Simulation summary

compound, symmetry, system, method, remark, result
amorphous InGaZnO4 of low density (4.75 g/cm³), -, "8 O atoms (those within 4 Å of the defect) at an O vacancy (charge +2; the missing O was bonded to 1 In and 1 Ga; nearest metals In at 2.4 Å, Ga at 2.5 Å, In at 3.0 Å, Ga at 3.3 Å and Zn at 3.3 Å)", r2SCAN meta-GGA, "not checked against measurements; a learned potential made the glass; includes a lasting rearrangement of the glass; without the cell's charged background, about 0.2 eV higher per unit of positive charge", mean initial-state O 1s binding-energy shift (relative to the same atoms without the defect) 0.44 eV
a shorted capacitor of polar (Pca21) Hf0.5Zr0.5O2 (001) between TiN(110) electrodes, -, "8 cation planes thick, ordered alloy, rock-salt TiN strained to fit the film, abrupt single-domain model, polarization counted from cubic fluorite, at the interface that the polarization points away from", r2SCAN+rVV10, not checked against measurements; the film reconstructed here, areal density of contacts from the film's Hf to the electrode's N 3.8 per nm²; shortest length of contacts from the film's Hf to the electrode's N 2.46 Å; mean length of contacts from the film's Hf to the electrode's N 2.70 Å; areal density of contacts from the film's Zr to the electrode's Ti 11.4 per nm²; shortest length of contacts from the film's Zr to the electrode's Ti 2.84 Å; mean length of contacts from the film's Zr to the electrode's Ti 3.34 Å
the gas-phase reaction Ta(NMe2) → Ta + NMe2, -, -, a collision-limit estimate on r2SCAN-D4//PBE0-D3(BJ), not checked against measurements; spin-orbit coupling is treated only roughly, log10 of an upper bound on the high-pressure rate constant in s⁻¹ (200 °C) -18.8; log10 of an upper bound on the high-pressure rate constant in s⁻¹ (300 °C) -12.7; log10 of an upper bound on the high-pressure rate constant in s⁻¹ (400 °C) -8.4
"hydroxylated monoclinic HfO2(-111), with 2.3 terminal OH and 2.3 bridging OH per nm²", -, "band of the twist of CH2 bonded to C and S (mixed with the rock of CH3 bonded to C; wag of CH2 bonded to C and S; one mode per cell) at the reacting site after the step OH* + EtSH → SEt* + H2O, 1.3 nm² cell", DFT (PBEsol), such values missed their lab check in r2SCAN+rVV10; the product may have lower forms, harmonic wavenumber 1200 cm-1
Ru(0001) slab with an ordered (2×2) overlayer of O adatoms in threefold hcp positions (¼ monolayer), -, "Cl atom (bonded to 3 Ru of the surface) of the adsorbed product of the step HfCl4 → HfCl3* + Cl*, adsorbate coverage of 0.99 per nm²", RPBE ΔSCF on r2SCAN+rVV10 geometries, not checked against measurements; the product may have lower forms, "core-level Cl 2p3/2 binding-energy shift (relative to Cl bonded to Hf in gaseous HfCl4, after adding the adsorbate-free surface's work function) -2.44 eV"
O vacancy near the a-Al2O3/c-In2O3(001) (bixbyite) interface, -, "1.2 Å into the amorphous Al2O3 from interface 1, total charge +2, reaction: H in the O vacancy + H on a nearby anion → the vacancy + H2", r2SCAN meta-GGA, one path at one site in one model; not checked against measurements, reverse barrier 0.40 eV
gas-phase dissociative ionization e⁻ + SnMe3(NH2) → SnMe3 + NH2⁺ + 2 e⁻, -, -, CCSD(T)//ωB97X-D3(BJ), not checked against measurements, thermochemical threshold energy at 0 K 14.48 eV
homolytic cleavage of the Ba–F bond in gaseous BaF, -, -, CCSD(T)//ωB97X-D3(BJ), not checked against measurements, bond dissociation energy at 0 K 5.88 eV
amorphous InGaO_x (In/Ga = 3/1), -, "In atom (bonded to 6 O; 3.60 Å from the defect) at interstitial H (charge -1; as a hydroxyl; nearest metals In at 2.6 Å, In at 2.8 Å, In at 2.8 Å, In at 2.9 Å and Ga at 3.0 Å)", r2SCAN meta-GGA, "not checked against measurements; a learned potential made the glass; the structure isn't a minimum in HSE06; it may ionize in a larger cell; metals trap two of the electrons, and in HSE06 such forms are almost never as stable as charge +1; includes a lasting rearrangement of the glass; without the cell's charged background, about 0.2 eV higher per unit of positive charge; with the core hole its sign may differ", initial-state In 1s binding-energy shift (relative to its element's mean in the defect-free film) -0.13 eV; initial-state In 1s binding-energy shift (relative to the same atom without the defect) -0.16 eV
aqueous reaction of HF2⁻ and NH4⁺ with Si(NH2)3-N(SiH3)2 (a model cluster for Si3N4) that breaks the Si–N bond, -, "1 M pre-complexed etchant, +3 explicit H2O, associative route", LC-ωPBE-D3(BJ)/SMD//B3LYP-D4, "this method missed its lab check; probably overstates the barrier, as another protonated group would leave first; a lower path may exist; ωB97M-V's Si-N barriers are far below those from measured etch rates", "Gibbs energy barrier at 25 °C (largest rise from the reactants or any minimum reached first, even off the path) 113.2 kJ/mol; log10 of the Eyring rate per bond in s⁻¹ (25 °C, 1 mol/L of preassociated etchant) -7.0"
gas-phase dissociative ionization e⁻ + Hdmamp → dmamp + H⁺ + 2 e⁻, -, "parent molecule: 1-dimethylamino-2-methyl-2-propanol, dmamp: 1-dimethylamino-2-methyl-2-propoxyl radical", PBE0-D3(BJ)//ωB97X-D3(BJ), -, thermochemical threshold energy at 0 K 17.85 eV
oxidative attack of ClO⁻ on the Si–Si bond of the Si(OH)3–SiH3 cluster model of Si in water, -, "etchant conc. 1 M, single-step oxidation, 3 added explicit H₂O", B3LYP-D4/C-PCM, this method missed its lab check, Gibbs energy rise at 25 °C (between the two points that set ωB97M-V's barrier) 43.6 kJ/mol
vacancy-compensated Zr-doped rocksalt AlN (Zr on 6.25% and vacancies on 2.08% of all cation sites), -, "fully relaxed, single Al44Zr3N48 SQS", r2SCAN+rVV10, -, effective coordination number of Zr 5.8; mean bond length of Zr 2.130 Å; effective coordination number of Al 5.9; mean bond length of Al 2.028 Å; effective coordination number of N 5.8; mean bond length of N 2.034 Å
amorphous GaZnO_x (Ga/Zn = 1/1), -, "Ga atom (bonded to 4 O; 2.63 Å from the defect) at interstitial H (charge +1; as a hydroxyl; nearest metals Ga at 2.3 Å, Zn at 2.3 Å, Ga at 2.4 Å, Ga at 2.6 Å and Zn at 2.8 Å)", HSE06 on r2SCAN geometries, such values missed their lab check; a learned potential made the glass, quadrupole coupling C_Q of ⁷¹Ga -17.1 MHz
Al2O3, R-3c, "(0001) face, corundum structure, 17.3 Å thick slab, Al-terminated on both sides, relaxed (1×1) surface cell, cleaved between atomic planes 0.48 Å apart, O atom 2.29 Å below the topmost atom", r2SCAN meta-GGA, -, outward displacement from the bulk site 0.02 Å; lateral displacement from the bulk site 0.02 Å; Bader charge -1.68 e; shortest O-Al distance 1.861 Å
SiO2/GaN (polar faces), -, Ga atom (bonded to 3 N at 1.93 to 1.94 Å and 1 O at 1.94 Å; 0.9 Å into the GaN from the interface at the Ga face (0001) of GaN) in a stack, HSE06 ΔSCF, atoms' shifts narrowly missed their lab check; one small model of the interface, core-level Ga 2p binding-energy shift (relative to the mean line inside the GaN) 0.33 eV